Computed values

gas-phase abstraction Ru(C2H5)Cp(CO)2 + Br → Ru(CH3CH)Cp(CO)2 + HBr by collision-limit rate theory on PBE0-D3(BJ)//ωB97X-D3(BJ) (remark: not checked against measurements; no saddle was found, and the real rate may be far lower) => decadic logarithm of an upper limit on the reaction rate constant in cm³ per molecule per second at 100 °C in the high-pressure limit -11.9, decadic logarithm of an upper limit on the reaction rate constant in cm³ per molecule per second at 200 °C in the high-pressure limit -11.0, decadic logarithm of an upper limit on the reaction rate constant in cm³ per molecule per second at 300 °C in the high-pressure limit -10.4, decadic logarithm of an upper limit on the reaction rate constant in cm³ per molecule per second at 400 °C in the high-pressure limit -10.0
bimolecular gas-phase exchange WH(O)2Cl + BH3 → WH2(O)2 + BH2Cl by collision-limit rate theory on ωB97M-V//ωB97X-D3(BJ) (remark: not checked against measurements; no saddle was found, and the real rate may be far lower; the pair may be trapped as a complex) => decadic logarithm of an upper limit on the reaction rate constant in cm³ per molecule per second at 100 °C in the high-pressure limit -16.1, decadic logarithm of an upper limit on the reaction rate constant in cm³ per molecule per second at 200 °C in the high-pressure limit -14.6, decadic logarithm of an upper limit on the reaction rate constant in cm³ per molecule per second at 300 °C in the high-pressure limit -13.6, decadic logarithm of an upper limit on the reaction rate constant in cm³ per molecule per second at 400 °C in the high-pressure limit -12.9
gas-phase reaction of WOF4 with CH3C(O)OH giving WO(CH3C(O)O)F3 and HF by collision-limit rate theory on r²SCAN-D4//ωB97X-D3(BJ) (remark: the same calculation in ωB97M-V missed its lab check on rates; no saddle was found, and the real rate may be far lower; a second search found a slower path, over a saddle) => decadic logarithm of an upper limit on the reaction rate constant in cm³ per molecule per second at 100 °C in the high-pressure limit -11.8, decadic logarithm of an upper limit on the reaction rate constant in cm³ per molecule per second at 200 °C in the high-pressure limit -11.5, decadic logarithm of an upper limit on the reaction rate constant in cm³ per molecule per second at 300 °C in the high-pressure limit -11.3, decadic logarithm of an upper limit on the reaction rate constant in cm³ per molecule per second at 400 °C in the high-pressure limit -11.1
gas-phase protolysis Cu(dmap)2 + HI → Cu(dmap)I + Hdmap, Hdmap: 1-dimethylamino-2-propanol, dmap: 1-dimethylamino-2-propoxide by collision theory for hard spheres 5 Å across (remark: not checked against measurements; no saddle was found, and the real rate may be far lower) => decadic logarithm of an upper limit on the reaction rate constant in cm³ per molecule per second at 100 °C in the high-pressure limit -9.6, decadic logarithm of an upper limit on the reaction rate constant in cm³ per molecule per second at 200 °C in the high-pressure limit -9.6, decadic logarithm of an upper limit on the reaction rate constant in cm³ per molecule per second at 300 °C in the high-pressure limit -9.5, decadic logarithm of an upper limit on the reaction rate constant in cm³ per molecule per second at 400 °C in the high-pressure limit -9.5
bimolecular gas-phase exchange SnCl2 + Ga(CH3)3 → Sn(CH3)Cl + Ga(CH3)2Cl by collision-limit rate theory on CCSD(T)//ωB97X-D3(BJ) (remark: not checked against measurements; no saddle was found, and the real rate may be far lower) => decadic logarithm of an upper limit on the reaction rate constant in cm³ per molecule per second at 100 °C in the high-pressure limit -10.1, decadic logarithm of an upper limit on the reaction rate constant in cm³ per molecule per second at 200 °C in the high-pressure limit -9.9, decadic logarithm of an upper limit on the reaction rate constant in cm³ per molecule per second at 300 °C in the high-pressure limit -9.8, decadic logarithm of an upper limit on the reaction rate constant in cm³ per molecule per second at 400 °C in the high-pressure limit -9.7
the gas-phase ligand exchange SnHCl + AlH3 → SnH2 + AlH2Cl by collision theory for hard spheres 5 Å across (remark: not checked against measurements; no saddle was found, and the real rate may be far lower; the pair may be trapped as a complex) => decadic logarithm of an upper limit on the reaction rate constant in cm³ per molecule per second at 100 °C in the high-pressure limit -9.4, decadic logarithm of an upper limit on the reaction rate constant in cm³ per molecule per second at 200 °C in the high-pressure limit -9.3, decadic logarithm of an upper limit on the reaction rate constant in cm³ per molecule per second at 300 °C in the high-pressure limit -9.3, decadic logarithm of an upper limit on the reaction rate constant in cm³ per molecule per second at 400 °C in the high-pressure limit -9.2
bimolecular gas-phase exchange Sc(C2H5)Br2 + Zn(C2H5)2 → Sc(C2H5)2Br + Zn(C2H5)Br by collision-limit rate theory on CCSD(T)//ωB97X-D3(BJ) (remark: not checked against measurements; no saddle was found, and the real rate may be far lower) => decadic logarithm of an upper limit on the reaction rate constant in cm³ per molecule per second at 100 °C in the high-pressure limit -17.2, decadic logarithm of an upper limit on the reaction rate constant in cm³ per molecule per second at 200 °C in the high-pressure limit -15.6, decadic logarithm of an upper limit on the reaction rate constant in cm³ per molecule per second at 300 °C in the high-pressure limit -14.6, decadic logarithm of an upper limit on the reaction rate constant in cm³ per molecule per second at 400 °C in the high-pressure limit -13.8
gas-phase ligand exchange Mo((CH3)3CN)2Cl2 + Al(CH3)3 → Mo((CH3)3CN)2(CH3)Cl + Al(CH3)2Cl by collision theory for hard spheres 5 Å across (remark: not checked against measurements; no saddle was found, and the real rate may be far lower) => decadic logarithm of an upper limit on the reaction rate constant in cm³ per molecule per second at 100 °C in the high-pressure limit -9.5, decadic logarithm of an upper limit on the reaction rate constant in cm³ per molecule per second at 200 °C in the high-pressure limit -9.5, decadic logarithm of an upper limit on the reaction rate constant in cm³ per molecule per second at 300 °C in the high-pressure limit -9.4, decadic logarithm of an upper limit on the reaction rate constant in cm³ per molecule per second at 400 °C in the high-pressure limit -9.4
bimolecular gas-phase exchange GaH(C2H5)2 + AlH3 → GaH2(C2H5) + AlH2(C2H5) by collision-limit rate theory on PBE0-D3(BJ)//ωB97X-D3(BJ) (remark: not checked against measurements; no saddle was found, and the real rate may be far lower) => decadic logarithm of an upper limit on the reaction rate constant in cm³ per molecule per second at 100 °C in the high-pressure limit -9.3, decadic logarithm of an upper limit on the reaction rate constant in cm³ per molecule per second at 200 °C in the high-pressure limit -9.3, decadic logarithm of an upper limit on the reaction rate constant in cm³ per molecule per second at 300 °C in the high-pressure limit -9.3, decadic logarithm of an upper limit on the reaction rate constant in cm³ per molecule per second at 400 °C in the high-pressure limit -9.2
gas-phase reaction AlH2F + H2 → AlH3 + HF by collision-limit rate theory on ωB97M-V//ωB97X-D3(BJ) (remark: this method missed its lab check on rates; no saddle was found, and the real rate may be far lower) => decadic logarithm of an upper limit on the reaction rate constant in cm³ per molecule per second at 100 °C in the high-pressure limit -33.4, decadic logarithm of an upper limit on the reaction rate constant in cm³ per molecule per second at 200 °C in the high-pressure limit -28.2, decadic logarithm of an upper limit on the reaction rate constant in cm³ per molecule per second at 300 °C in the high-pressure limit -24.8, decadic logarithm of an upper limit on the reaction rate constant in cm³ per molecule per second at 400 °C in the high-pressure limit -22.4
gas-phase reaction NiHCl + H2 → NiH2 + HCl by collision-limit rate theory on r²SCAN-D4//ωB97X-D3(BJ) (remark: the same calculation in ωB97M-V missed its lab check on rates; no saddle was found, and the real rate may be far lower; a ground state's spin is unsure; one step's saddle wasn't found in DFT) => decadic logarithm of an upper limit on the reaction rate constant in cm³ per molecule per second at 100 °C in the high-pressure limit -28.4, decadic logarithm of an upper limit on the reaction rate constant in cm³ per molecule per second at 200 °C in the high-pressure limit -24.2, decadic logarithm of an upper limit on the reaction rate constant in cm³ per molecule per second at 300 °C in the high-pressure limit -21.5, decadic logarithm of an upper limit on the reaction rate constant in cm³ per molecule per second at 400 °C in the high-pressure limit -19.6
gas-phase reaction Rh(NH2)Cl2 + NH3 → Rh(NH2)2Cl + HCl by collision-limit rate theory on PBE0-D3(BJ)//ωB97X-D3(BJ) (remark: the same calculation in ωB97M-V missed its lab check on rates; no saddle was found, and the real rate may be far lower; needs a change of spin, so may be far slower; the pair may be trapped as a complex; a second search found a slower path, over a saddle) => base-10 logarithm of an upper bound to the singlet-path bimolecular rate constant in cm³ molecule⁻¹ s⁻¹ at 100 °C in the high-pressure limit -15.4, base-10 logarithm of an upper bound to the singlet-path bimolecular rate constant in cm³ molecule⁻¹ s⁻¹ at 200 °C in the high-pressure limit -14.2, base-10 logarithm of an upper bound to the singlet-path bimolecular rate constant in cm³ molecule⁻¹ s⁻¹ at 300 °C in the high-pressure limit -13.5, base-10 logarithm of an upper bound to the singlet-path bimolecular rate constant in cm³ molecule⁻¹ s⁻¹ at 400 °C in the high-pressure limit -12.9
gas-phase ligand exchange Ta((CH3)3CN)(N(CH3)2)3 + AlH(CH3)2 → TaH((CH3)3CN)(N(CH3)2)2 + Al(N(CH3)2)(CH3)2 by collision-limit rate theory on ωB97M-V//ωB97X-D3(BJ) (remark: not checked against measurements; no saddle was found, and the real rate may be far lower; the pair may be trapped as a complex) => decadic logarithm of an upper limit on the reaction rate constant in cm³ per molecule per second at 100 °C in the high-pressure limit -9.5, decadic logarithm of an upper limit on the reaction rate constant in cm³ per molecule per second at 200 °C in the high-pressure limit -9.5, decadic logarithm of an upper limit on the reaction rate constant in cm³ per molecule per second at 300 °C in the high-pressure limit -9.4, decadic logarithm of an upper limit on the reaction rate constant in cm³ per molecule per second at 400 °C in the high-pressure limit -9.4